According to r2SCAN+rVV10, the reaction H2O(g) → OH* + H* (dissociative adsorption; OH goes to the Ge adatom and H to the Ge rest atom) at an adatom and the nearest rest atom (bare Ge and bare Ge) on clean Ge(111) 2×2 surface with Ge adatoms (lateral cell area of 1.66 nm²) has a new O-Ge bond length in the product of 1.79 Å and a new H-Ge bond length in the product of 1.54 Å.